First-principles data

PBEsol on rescaled r2SCAN geometries gives F at a vacancy trap on the Ni sublattice of trinickel aluminide [Pm-3m, cubic] (remark: not checked against measurements; run without spin, though r2SCAN would give the crystal moments) a log10 of the vacancies per host atom needed to trap half of the F (100 °C) of -36.0, a log10 of the vacancies per host atom needed to trap half of the F (400 °C) of -20.6 and a log10 of the vacancies per host atom needed to trap half of the F (800 °C) of -13.5.
r2SCAN+rVV10 on rescaled r2SCAN geometries gives F at a vacancy trap on the Si sublattice of dinickel silicide [Pnma, orthorhombic] (remark: not checked against measurements) a log10 of the vacancies per host atom needed to trap half of the F (100 °C) of -30.7, a log10 of the vacancies per host atom needed to trap half of the F (400 °C) of -17.6 and a log10 of the vacancies per host atom needed to trap half of the F (800 °C) of -11.5.
r2SCAN+rVV10 on rescaled r2SCAN geometries predicts that F at a vacancy trap on the Si sublattice of titanium disilicide [Fddd, orthorhombic] (remark: not checked against measurements) has a log10 of the vacancies per host atom needed to trap half of the F (100 °C) of -42.1, a log10 of the vacancies per host atom needed to trap half of the F (400 °C) of -23.5 and a log10 of the vacancies per host atom needed to trap half of the F (800 °C) of -14.9.
r2SCAN+rVV10 on rescaled r2SCAN geometries predicts that F at a vacancy trap on the Ru sublattice of ruthenium monosilicide [Pm-3m, cubic] (remark: not checked against measurements) has a log10 of the vacancies per host atom needed to trap half of the F (100 °C) of -39.6, a log10 of the vacancies per host atom needed to trap half of the F (400 °C) of -22.6 and a log10 of the vacancies per host atom needed to trap half of the F (800 °C) of -14.8.
PBEsol on rescaled r2SCAN geometries predicts that F at a vacancy trap on the Al sublattice of platinum dialuminide [Fm-3m, cubic] (remark: not checked against measurements; a lower, broken-up form of the interstitial isn't counted) has a log10 of the vacancies per host atom needed to trap half of the F (100 °C) of -16.1, a log10 of the vacancies per host atom needed to trap half of the F (400 °C) of -9.1 and a log10 of the vacancies per host atom needed to trap half of the F (800 °C) of -5.8.
PBEsol on rescaled RPBE geometries predicts that F trapped at a vacancy in Co [Fm-3m] (ferromagnetic) (remark: not checked against measurements) has a log10 of the vacancies per host atom needed to trap half of the F (100 °C) of -37.7, a log10 of the vacancies per host atom needed to trap half of the F (400 °C) of -21.6 and a log10 of the vacancies per host atom needed to trap half of the F (800 °C) of -14.1.